Computed values

Crystal  Space group  Case  Theory  Result
CdB4N4  No. 187  -  r²SCAN, for the best-conducting or the mean polarisation  threshold energy for interband transitions to give ε″ = 1 (most conductive or averaged polarisation) 1.31 eV; energy of the first plasmon for the polarisation of highest conductivity or averaged over polarisations 1.21 eV
Hg4Ni4OF13  No. 216  -  r²SCAN, for the best-conducting or the mean polarisation  threshold energy for interband transitions to give ε″ = 1 (most conductive or averaged polarisation) 0.93 eV; energy of the first plasmon for the polarisation of highest conductivity or averaged over polarisations 0.81 eV
Li2Zr2N3  R-3m  -  r²SCAN+rVV10, for the best-conducting or the mean polarisation  threshold energy for interband transitions to give ε″ = 1 (most conductive or averaged polarisation) 1.73 eV; energy of the first plasmon for the polarisation of highest conductivity or averaged over polarisations 1.54 eV
Ba4SrO4  No. 107  -  r²SCAN, for the best-conducting or the mean polarisation  threshold energy for interband transitions to give ε″ = 1 (most conductive or averaged polarisation) 0.71 eV
Ca5Ir3O12  No. 189  -  r²SCAN, for the best-conducting or the mean polarisation  threshold energy for interband transitions to give ε″ = 1 (most conductive or averaged polarisation) 1.00 eV
In3SeS3  No. 160  wavelength: 555, thickness: 200  PBEsol, for the best-conducting or the mean polarisation  threshold energy for interband transitions to give ε″ = 1 (most conductive or averaged polarisation) 1.15 eV
PdAl3O6H2  No. 164  -  r²SCAN, for the best-conducting or the mean polarisation  threshold energy for interband transitions to give ε″ = 1 (most conductive or averaged polarisation) 0.63 eV
MgCu4Sn  F-43m  -  r²SCAN, for the best-conducting or the mean polarisation  threshold energy for interband transitions to give ε″ = 1 (most conductive or averaged polarisation) 0.61 eV